| formula | functional | result |
|---|---|---|
| Zn0.6875Cd0.3125Se/Zn0.25Cd0.75S on CdS0.8125Se0.1875(001) | HSE06 + spin-orbit coupling | band offset CBM(Zn₀.₂₅Cd₀.₇₅S) − CBM(Zn₀.₆₈₇₅Cd₀.₃₁₂₅Se) -0.169 eV; band offset VBM(Zn₀.₆₈₇₅Cd₀.₃₁₂₅Se) − VBM(Zn₀.₂₅Cd₀.₇₅S) 0.513 eV; calculated energy gap of Zn₀.₆₈₇₅Cd₀.₃₁₂₅Se 1.80 eV; calculated energy gap of Zn₀.₂₅Cd₀.₇₅S 2.14 eV |
| P-3m1 MgI2(0001) on R3m MoS2(0001) | r²SCAN+rVV10 with HSE06 band edges | band offset VBM(MgI₂) − VBM(MoS₂) -1.08 eV; band offset CBM(MgI₂) − CBM(MoS₂) 1.65 eV |